Simulation summary

YAl2N3 (space group Cmc21) by DFT (r2SCAN) (remark: without LO-TO splitting) => highest zone-center phonon 757 cm⁻¹
Ba2RuRhPb2 (space group P-4m2) by hybrid DFT (HSE06) (remark: without LO-TO splitting) => highest zone-center phonon 173 cm⁻¹
In3GaSe2S2 (space group R3m), (0001)-plane biaxial strain: +2% by r2SCAN+D3(BJ) (remark: without LO-TO splitting) => highest zone-center phonon 279 cm⁻¹
Cu3Sn (space group Pm-3m) by DFT (PBEsol) (remark: without LO-TO splitting) => highest zone-center phonon 206 cm⁻¹
linzhiite (iron disilicide), under uniaxial strain of +2% in the [001] direction, other dimensions fixed by DFT (r2SCAN) (remark: without LO-TO splitting) => highest zone-center phonon 519 cm⁻¹
D022 TaAl3 (space group I4/mmm) by HISS+SOC (remark: without LO-TO splitting) => highest zone-center phonon 373 cm⁻¹
GaInAsSb (space group P3m1), (11-20)-plane biaxial strain: +1.5% by DFT (r2SCAN) (remark: without LO-TO splitting) => highest zone-center phonon 246 cm⁻¹
Pb5Se4Te (space group R-3m), +1% biaxial strain in the (0001) plane by hybrid DFT (HSE06) (remark: without LO-TO splitting) => highest zone-center phonon 145 cm⁻¹